DFT results

HgGaN$_{3}$O$_{6}$ [R3] by SG4 → theoretical minimum direct band gap 1.866 eV